{"formula": "triclinic NbTaGa2Sr2O10", "sg": "P-1", "xc": "DFT-PBEsol", "volume per atom [Å3/atom]": 13.6}
{"formula": "tetragonal Cd2GeSe4", "sg": "I-42m", "case": "neutral point defect V_Se, supercell size: 35 atoms", "xc": "hybrid DFT (HSE06)", "calculated maximum gap around the Fermi energy [eV]": 2.203, "calculated E_LUMO − E_HOMO [eV]": 2.203}
{"formula": "tetragonal Ti3ZrLa4Si4", "sg": "I-42m", "xc": "PET-OMAD-S (machine-learned potential)", "heat of formation [eV per atom]": -0.58}
{"formula": "Cd5ZnS2Se4", "sg": "P31m", "case": "neutral S-on-Cd antisite (next to 1 S and 3 Se), 36-atom cell, from the pure elements", "xc": "rMS-RPBEl", "remark": "doubtful: it includes the strain energy of another functional's geometry", "formation energy E_f [eV]": 3.59}